Within r²SCAN, bcc Mo Σ5 (310)[001] symmetrical tilt grain boundary with Bi impurity (Mo substitutional site, 2.1 Å off the boundary plane, 1 solute/0.78 nm²) (remark: this method missed its lab check) is found to have a segregation energy relative to a substitutional site in bulk Mo (negative = favorable segregation) of -0.62 eV.